clean Ta(110), surface Ta atom (bonded to 2 H and 10 Ta, and to C and Si of the adsorbate; 0.2 Å above the adsorbate-free surface's top heavy atom) beside the adsorbed product of the step SiHMe3 → SiMe3* + H*, adsorbed at a surface density of 0.81 × 10¹⁴ per cm² / r²SCAN+rVV10 (remark: the product may have lower forms) / d_min(Ta–H): 2.03 Å / longest Ta–H bond length: 2.17 Å / minimum Ta–Ta bond length: 2.83 Å / upper end of the Ta–Ta bond-length range: 3.39 Å / surface–adsorbate Ta–C bond length: 2.64 Å / surface–adsorbate Ta–Si bond length: 2.78 Å